Relaxed structures from a DFT study of Hg on Sn's site in SnO2 (P42/mnm)

They can include metastable forms, forms that only their symmetry keeps from distorting, and reference structures, such as a clean host or a free molecule. Many lattices were held, and may come from another functional. Learned potentials proposed many of the starting structures, and made any amorphous part.

A supercell with the defect (1 Hg, 80 O and 39 Sn atoms, charge +1, net moment 1 μB), relaxed in HSE06:
120
Lattice="9.5191 -4.7596 -6.4013 -4.7596 -9.5191 6.4013 -9.5191 4.7596 -6.4013" pbc="T T T"
O 0.979 -0.97 -11.073
O 1.479 -3.325 -9.585
O -1.455 -1.458 -9.59
Sn 0.02 -0.02 -9.557
O -3.275 1.438 -9.62
O -3.848 -5.695 -8.006
O -0.925 -3.851 -7.995
O 3.851 -3.847 -7.997
Sn -2.377 -2.39 -7.993
Sn 2.394 -2.393 -7.987
O -3.828 -0.931 -8.006
O 0.936 -0.935 -7.976
O -5.663 0.916 -8.004
O -3.325 -8.071 -6.402
O -1.492 -6.249 -6.4
O 3.304 -6.218 -6.401
Sn -4.765 -4.763 -6.404
Sn -0.001 -4.769 -6.398
Sn 4.763 -4.766 -6.399
O -3.304 -3.313 -6.402
O 1.463 -3.314 -6.389
O 6.222 -3.306 -6.406
O -6.211 -1.462 -6.403
O -1.452 -1.464 -6.402
Sn -4.742 -0.019 -6.404
Sn 0 0 -6.401
O -8.058 1.466 -6.395
O -3.305 1.459 -6.413
O -5.663 -8.623 -4.791
O -0.943 -8.596 -4.803
O 3.851 -8.582 -4.809
Sn -7.167 -7.117 -4.819
Sn -2.38 -7.133 -4.769
Sn 2.379 -7.139 -4.801
Sn 7.14 -7.15 -4.77
O -3.842 -5.694 -4.805
O 0.914 -5.686 -4.797
O 5.698 -5.686 -4.805
O -0.927 -3.853 -4.804
O -5.687 -3.847 -4.802
O 3.845 -3.837 -4.791
Sn -7.138 -2.379 -4.801
Sn -2.377 -2.39 -4.811
Sn 2.382 -2.381 -4.793
O -8.592 -0.917 -4.8
O -3.825 -0.93 -4.8
O 0.921 -0.921 -4.803
O -5.667 0.902 -4.806
Sn -7.1 2.345 -4.787
O -1.437 -10.992 -3.185
Sn -0.011 -9.509 -3.202
Sn 4.75 -9.518 -3.203
O -3.316 -8.051 -3.188
O 1.453 -8.06 -3.202
O 6.218 -8.07 -3.19
O -6.204 -6.241 -3.219
O -1.459 -6.21 -3.189
O 3.304 -6.219 -3.201
Sn -4.762 -4.763 -3.206
Sn 0.002 -4.757 -3.195
Sn 4.769 -4.773 -3.203
Sn -9.529 -4.747 -3.198
O -8.064 -3.301 -3.199
O -3.301 -3.31 -3.213
O 1.444 -3.278 -3.182
O -6.213 -1.46 -3.199
O -1.444 -1.468 -3.213
O -10.977 -1.449 -3.211
Sn -9.51 -0.001 -3.197
Sn -4.749 -0.011 -3.199
O -3.322 1.472 -3.216
Sn 2.34 -11.864 -1.614
O 0.907 -10.421 -1.594
O -5.681 -8.599 -1.599
O -0.935 -8.59 -1.601
O 3.832 -8.603 -1.601
Sn -7.141 -7.138 -1.608
Sn -2.383 -7.13 -1.59
Sn 2.378 -7.14 -1.6
O -8.604 -5.683 -1.61
O -3.832 -5.666 -1.597
O 0.927 -5.673 -1.599
O -10.458 -3.834 -1.596
O -5.674 -3.834 -1.603
O -0.918 -3.826 -1.596
Sn -11.9 -2.37 -1.631
Sn -7.139 -2.38 -1.6
Sn -2.38 -2.387 -1.631
Sn 2.407 -2.403 -1.582
O -8.61 -0.937 -1.592
O -3.817 -0.924 -1.598
O 0.903 -0.897 -1.61
O -1.454 -10.978 0.012
O 3.299 -10.985 -0.005
Sn -0.017 -9.501 0.004
O -3.307 -8.055 0.001
O 1.452 -8.058 0.002
O -10.982 -6.214 0.005
O -6.223 -6.206 -0.012
O -1.456 -6.207 0.001
Sn -9.522 -4.754 -0.002
Sn -4.759 -4.751 -0.003
Sn 0.005 -4.756 0.004
O -8.064 -3.302 0
O -3.267 -3.271 -0.001
O -1.435 -1.448 0.001
Hg 0 0 0
O 0.903 -10.436 1.603
O -5.695 -8.585 1.575
O -0.932 -8.588 1.605
Sn -7.154 -7.126 1.586
Sn -2.383 -7.129 1.592
O -8.61 -5.673 1.596
O -3.835 -5.668 1.594
O -0.912 -3.824 1.605
O -1.484 -10.957 3.219
Sn -4.779 -9.5 3.156
O -3.305 -8.062 3.189
O -6.239 -6.195 3.184
O -5.738 -8.548 4.671
